crystal & theory & remark & dimerisation energy per dimer, negative if bound [eV] \\
\hline
gaseous InFI2 & rev-vdW-DF2//r²SCAN+rVV10 & only r2SCAN+rVV10 has a lab check's verdict & -1.69 \\
gaseous AlH2F & RPBE//r²SCAN+rVV10 & only r2SCAN+rVV10 has a lab check's verdict & -1.50 \\
gaseous GaF2(OCH3) & r²SCAN+rVV10 & - & -2.56 \\